## Se-doped GaAs (F-43m, 3.4×10²⁰ cm⁻³, 1.56% of As sites substituted), neutral dopants in a periodic supercell, undoped r2SCAN lattice parameters, without SOC
TASK on r2SCAN geometries results
remark: not checked against measurements
rigid-band Fermi level above the CBM of the pristine host at the same electron density: 0.539 eV
DOS(EF) of the pristine host under equivalent rigid-band electron doping: 2.5e+21 per eV per cm³